Computed values

- aqueous conversion of [CoCl2(H2O)4] (octahedral, quartet) to [CoCl2(H2O)2] (tetrahedral, quartet), reaction balanced with liquid water: LC-ωPBE-D3(BJ)/SMD//B3LYP-D4 with no outer waters (remark: not checked against measurements) standard Gibbs energy change (ΔG°, 25 °C) -11.8 kJ mol⁻¹
- aqueous conversion of [WF5(OH)] (octahedral, singlet) to [WF5(OH)(H2O)] (pentagonal bipyramidal, singlet), reaction balanced with liquid water: ωB97M-V/SMD//B3LYP-D4 with no outer waters (remark: not checked against measurements) standard Gibbs energy change (ΔG°, 25 °C) 21.7 kJ mol⁻¹